Computed values

the Rh2Si-terminated MnP-type RhSi(101) / 4 atomic planes of hcp Ru(0001) / Rh2Si-terminated MnP-type RhSi(101) junction (listed from the bottom up, matched at 3:12:3 surface cells, strained by up to 2.8%, close-packed rows parallel, the two leads twinned) was studied in r2SCAN (remark: an idealized interface), where its interlayer spacing (between the lower RhSi and the Ru) equals 2.19 Å.